According to HSE06 hybrid DFT, a neutral Cl-on-Br antisite in Tl2WCl4Br2 (C2/m) (36-atom cell) (remark: doubtful: the cells may be in different spin or electronic states, so their differences needn't come from the stated change) has a mean density of states in a window of roughly ±0.4 eV centred on EF of 0.252 states/eV per atom.

According to r2SCAN+D4, Rb2LiCdF6 (Fm-3m) has a mean density of states in a window of roughly ±0.4 eV centred on EF of 0.514 states/eV per atom.

According to BEEF-vdW, Hf3TiGa2Si4 (Cm) has a mean density of states in a window of roughly ±0.4 eV centred on EF of 0.464 states/eV per atom and an enthalpy of mixing ΔH_mix from the Immm end members Hf₂GaSi₂ and Ti₂GaSi₂ of 9.773 meV per atom.

According to r2SCAN+SOC, Pt₃Ge₂ (Cmcm, orthorhombic) has a mean density of states in a window of roughly ±0.4 eV centred on EF of 0.376 states/eV per atom.

In the lab, Pd3Np (Pm-3m) shows an ordered moment of 2 μB (AuCu3 type, for Np, neutron diffraction or Mössbauer). At the HSE06 hybrid DFT level, AuCu3-type Pd₃Np shows a mean density of states in a window of roughly ±0.4 eV centred on EF of 0.363 states/eV per atom and a largest single-site spin moment (m_max) of 3.136 Bohr magnetons.

At the GGA-PBEsol level, a Ba_La center in La₂CuO₄ (lanthanum cuprate) (Cmce, orthorhombic) (1 in 8) shows a mean density of states in a window of roughly ±0.4 eV centred on EF of 0.196 states/eV per atom.

According to GGA-PBEsol, a Nb_Zr center (site 3 of 3) in Zr₆Hf₂CN₇ (P1̄, triclinic) (1 in 12) has a mean density of states in a window of roughly ±0.4 eV centred on EF of 0.310 states/eV per atom.

At the r2SCAN meta-GGA level, AlAu₆La₂ (P3̄m1, trigonal) shows a mean density of states in a window of roughly ±0.4 eV centred on EF of 0.437 states/eV per atom.

According to BEEF-vdW, Cr substituting for Si (site 1 of 2) in Pt2Si (P-62m) (11.1% Cr) has a mean density of states in a window of roughly ±0.4 eV centred on EF of 0.397 states/eV per atom, a spin polarisation near the Fermi level of 34.73 %, a cell spin magnetic moment of 2.823 Bohr magnetons and a largest single-site spin moment (m_max) of 2.732 Bohr magnetons.

According to r2SCAN+rVV10, an In_Ir center in L12 Ir₃Ti (1 in 24) has a mean density of states in a window of roughly ±0.4 eV centred on EF of 0.639 states/eV per atom.

According to GGA-PBEsol, an Y_Yb center (9-fold site) in Ag₃Yb₅ (Fmmm, orthorhombic) (1 in 20) (remark: doubtful) has a mean density of states in a window of roughly ±0.4 eV centred on EF of 6.410 states/eV per atom.

According to GGA-PBEsol, a neutral Oᵢ center in Pd₄V₃ (P6/mmm, hexagonal) (28-atom cell) has a mean density of states in a window of roughly ±0.4 eV centred on EF of 0.795 states/eV per atom.

According to GGA-PBEsol, TiMoN2 (P-3m1) has a mean density of states in a window of roughly ±0.4 eV centred on EF of 0.368 states/eV per atom.

According to r2SCAN meta-GGA, a Zn_Rh center in NiPdRhZr (Pmmm, orthorhombic) (1 in 8) has a mean density of states in a window of roughly ±0.4 eV centred on EF of 0.585 states/eV per atom, a spin polarisation near the Fermi level of -11.67 % and a largest single-site spin moment (m_max) of 0.116 Bohr magnetons.

According to HISS, a Mo_Pt center in Cu₃Pt (Pm3̄m, cubic) (1 in 8) has a mean density of states in a window of roughly ±0.4 eV centred on EF of 0.315 states/eV per atom.

At the GGA-PBEsol level, LiMgPdSn-type GaCoFeCr shows a mean density of states in a window of roughly ±0.4 eV centred on EF of 1.001 states/eV per atom, a spin polarisation near the Fermi level of 77.21 % and a largest single-site spin moment (m_max) of 1.448 Bohr magnetons.

At the r2SCAN+rVV10 level, Hf2PdNiSi4 (Pm) shows a mean density of states in a window of roughly ±0.4 eV centred on EF of 0.444 states/eV per atom.

At the BEEF-vdW level, a Zr_Ag center in L12 AgPt₃ (Pm3̄m, cubic) (1 in 8) shows a mean density of states in a window of roughly ±0.4 eV centred on EF of 0.855 states/eV per atom.

According to r2SCAN meta-GGA, a neutral Va_Pt center (next to 4 Co, 2 Ni and 6 Pt) in NiPt₂Co (Pmm2, orthorhombic) (32-atom cell) has a mean density of states in a window of roughly ±0.4 eV centred on EF of 0.942 states/eV per atom, a spin polarisation near the Fermi level of -61.84 %, a cell spin magnetic moment of 28.68 Bohr magnetons and a largest single-site spin moment (m_max) of 2.228 Bohr magnetons.

According to r2SCAN meta-GGA, a neutral C_N center (next to 2 Nb and 4 Ti) in Nb₂Ti₂CN₃ (P4/mmm, tetragonal) (32-atom cell) has a mean density of states in a window of roughly ±0.4 eV centred on EF of 0.401 states/eV per atom.

At the MS-B86bl level, Au₅PdCa₈ (I4̄, tetragonal) shows a mean density of states in a window of roughly ±0.4 eV centred on EF of 0.504 states/eV per atom.

At the WC level, a neutral Pt vacancy in MnFe2Pt2Ni5 (C2/m) (30-atom cell) shows a mean density of states in a window of roughly ±0.4 eV centred on EF of 0.883 states/eV per atom, a spin polarisation near the Fermi level of -44.24 %, a cell spin magnetic moment of 40.22 Bohr magnetons and a largest single-site spin moment (m_max) of 3.528 Bohr magnetons.

At the r2SCAN+SOC level, Cd substituting for Al (site 1 of 3) in AgAl5 (P4/mmm) (1 in 20) shows a mean density of states in a window of roughly ±0.4 eV centred on EF of 0.369 states/eV per atom.

According to optB88-vdW, PdPtSc₂ (Fm3̄m, cubic) has a mean density of states in a window of roughly ±0.4 eV centred on EF of 0.692 states/eV per atom.

At the HISS level, Ga substituting for Pt in PtAg3 (P-6m2) (1 in 9) shows a mean density of states in a window of roughly ±0.4 eV centred on EF of 0.255 states/eV per atom.

At the rev-vdW-DF2 level, a neutral W_Nb center in W₂NbZrN₄ (P6̄m2, hexagonal) (32-atom cell) shows a mean density of states in a window of roughly ±0.4 eV centred on EF of 0.325 states/eV per atom.

According to HSE06 hybrid DFT, NbAu3 (P4/mmm) has a mean density of states in a window of roughly ±0.4 eV centred on EF of 0.451 states/eV per atom.

According to r2SCAN+rVV10, Hf₄SnC₂Bi (P6̄m2, hexagonal) (remark: doubtful) has a mean density of states in a window of roughly ±0.4 eV centred on EF of 0.368 states/eV per atom.

At the r2SCAN meta-GGA level, a neutral Sn vacancy (3-fold site) in Y4Ni2InSn4 (P-1) (33-atom cell) shows a mean density of states in a window of roughly ±0.4 eV centred on EF of 0.482 states/eV per atom.

According to optB86b-vdW, a Hg_Al center (next to 4 As) in Al₄Ga₂N₃As₃ (P3m1, trigonal) (1 in 12) has a mean density of states in a window of roughly ±0.4 eV centred on EF of 0.134 states/eV per atom.

At the r2SCAN meta-GGA level, a Cd_Zn center in ZnRhCa (C2/m, monoclinic) (1 in 12) shows a mean density of states in a window of roughly ±0.4 eV centred on EF of 0.526 states/eV per atom.

According to GGA-PBEsol, Ba8Cu3Au3Zn2 (Fmm2) has a mean density of states in a window of roughly ±0.4 eV centred on EF of 0.756 states/eV per atom and an enthalpy of mixing ΔH_mix from the Pmm2 end members Ba₄Au₃Zn and Ba₄Cu₃Zn of -4.463 meV per atom.